Q: What does r2SCAN+rVV10 give for tetragonal WO3 (space group P4/ncc, #130)?
A: The energy relative to the P-421m phase is -1.55 meV per atom.